First-principles data

crystal & symmetry & case & method & result \\
\hline
tetragonal AgPd$_{2}$Zr(110) surface & P4/mmm & slab thickness = 7.3 Å & v2-sregTM & density of states N(E) averaged over approximately E$_{F}$ ± 0.2 eV 0.417 states/eV per atom \\
tetragonal Ga$_{2}$MgTi & P4/mmm & Al-on-Mg substitution, site fraction 1/8 & DFT (r2SCAN) & density of states N(E) averaged over approximately E$_{F}$ ± 0.4 eV 0.406 states/eV per atom \\
monoclinic Sb$_{4}$Se$_{7}$Sn & P2$_{1}$/m & neutral Se vacancy (site 7 of 7), 48-atom supercell & r2SCAN+rVV10 & average outward displacement of the defect's nearest neighbors -0.198 angstrom; maximum host-atom displacement Δr$_{max}$ 0.820 angstrom \\
tetragonal MgScZr$_{2}$ & P4mm & - & HSE03 & calculated band gap 0.00 eV \\
monoclinic GeI$_{4}$Pb & C2/m & isolated sheet, 3L & rVV10 & ionization potential (IP) 6.17 eV \\
tetragonal Ni$_{2}$Si$_{2}$Ti & I4/mmm & - & hybrid DFT (HSE06) & elastic modulus C$_{33}$ 310.5 GPa; elastic modulus C$_{44}$ 76.40 GPa; Voigt-Reuss-Hill Poisson ratio ν$_{VRH}$ 0.347 \\
tetragonal Cs$_{4}$CuKO$_{2}$Te & P4/mmm & - & hybrid DFT (HSE06) & average volume per atom 36.5 Å3/atom \\
BiNaSr & - & thin film exposing the (10-10) face, ca. 7 Å thick, in the ordered crystal's own setting, outermost Sr sites occupied by Ca & DFT (LDA) & ionization potential (IP) 3.68 eV \\
orthorhombic Rb$_{3}$S$_{2}$Se$_{2}$Ta & Fmm2 & neutral Rb vacancy (next to 4 S and 2 Se), 32-atom supercell & DFT (r2SCAN) & total magnetization of the cell 0.930 Bohr magnetons; largest atomic spin magnetic moment 0.098 Bohr magnetons \\
monoclinic AgS$_{4}$SrTa(001) surface & P2$_{1}$/m & slab thickness = 7.7 Å & DFT (PBEsol) & specific surface energy 0.35 J/m2 \\
cubic CrMo$_{3}$ & Pm-3n & neutral Cr vacancy, 32-atom supercell & DFT (r2SCAN) & density of states N(E) averaged over approximately E$_{F}$ ± 0.4 eV 0.746 states/eV per atom \\
orthorhombic MoO$_{4}$Ta(100) surface & Cmmm & slab thickness = 6.9 Å & PBEsol+DMFT & largest persistent d-electron local moment in the paramagnet 1.179 Bohr magnetons; max. d-shell μ$_{inst}$ 1.932 Bohr magnetons \\